Simulation summary

- interstitial C at the Σ5 (310)[001] symmetric tilt grain boundary in bcc Mo, coverage of 1 C per 0.31 nm² of grain boundary, strained in tension perpendicular to the boundary at 0 K without Poisson contraction, 52-site bicrystal supercell with a smallest lateral dimension of 5.2 Å and boundaries separated by 13 Å: r²SCAN (remark: not checked against measurements; too small to tell from the scatter between runs) change in the ideal tensile strength from the clean boundary's 8.7 %
- Mo in place of Cu at a Σ5 symmetric tilt grain boundary in FCC Cu (boundary plane (310), tilt axis [001]), coverage of 1 Mo per 0.20 nm² of grain boundary, strained in tension perpendicular to the boundary at 0 K without Poisson contraction, 40-site bicrystal supercell with a smallest lateral dimension of 3.6 Å and boundaries separated by 12 Å: GGA-PBEsol (remark: not checked against measurements) change in the ideal tensile strength from the clean boundary's 25.8 %